With HSE06, we obtain for ZrNbMo2Cr4C4 (I4mm) (external pressure of 2.5 GPa) a calculated band gap Eg of 0.0 eV.
Calculations on ordered Zn0.5Hg0.5S0.25Se0.75 (P3m1) (in the Cd2Hg2SSe3 lattice) with HSE06 yield a calculated band gap Eg of 0.6 eV.
With GGA-PBEsol, we obtain for LaCe2Fe3Ge9 (Fmm2) (biaxial ε∥ = +1.5%, (001) plane) a calculated band gap Eg of 0.0 eV.
Calculations on 4H-ZnS with LDA yield a calculated band gap Eg of 1.8 eV. As measured, it has a band gap of 3.85 eV (4H).
Calculations on ordered Cd0.5Hg0.5S0.5Se0.5 (P3m1) (biaxial ε∥ = -0.8%, (0001) plane) with PBEsol+D3(BJ) yield a calculated band gap Eg of 0.0 eV.
With evGW0@r2SCAN, we obtain for In2O3 (Cmcm) a calculated band gap Eg of 1.6 eV. In the lab, In2O3 (Ia-3) shows a band gap of 2.6 eV (298 K, indirect).
With r²SCAN, we obtain for Zr2WAl (P4/mmm) (in the Ti2WAl lattice) a calculated band gap Eg of 0.0 eV.
Calculations on ordered Zr0.5Hf0.5S1.75Se0.25 (Cm) with HSE06 yield a calculated band gap Eg of 1.1 eV.